First-principles data

GFN1-xTB (tight binding) gives tetragonal FeCoNi2Si8 (P4mm, #99) an atomic volume of 14.3 A^3/atom.
DFT (PBEsol) gives orthorhombic Ge2ZrSiO6 (Pmm2, #25) (3 GPa) an atomic volume of 11.8 A^3/atom.
DFT (PBE) predicts that hexagonal TaVC2 (P-6m2, #187) ([0001] axis strained uniaxially by -1%) has an atomic volume of 10.1 A^3/atom.
BLYP predicts that trigonal MnZnSe2 (P3m1, #156) ((11-20) plane strained biaxially by -2.4%) has an atomic volume of 25.5 A^3/atom.